Calculated properties

| crystal | space group | case | functional | remark | conduction band minimum below the vacuum level [eV] |
|---|---|---|---|---|---|
| ordered In0.75Al0.25As | P3m1, trigonal | (11-20) facet, 8.4 Å thick film | optPBE-vdW | - | 4.18 |
| Cs3Au2Br | P4/mmm | (110) surface, 8.9 Å film | MS1 | - | 1.79 |
| ordered Na0.8Li0.2I | Immm, orthorhombic | (100) facet, 4.4 Å thick film | HSE06 | - | 2.04 |
| SrNiF4 | Cmc21 | (010) surface, 21.5 Å film | LDA | not the ground state | 4.98 |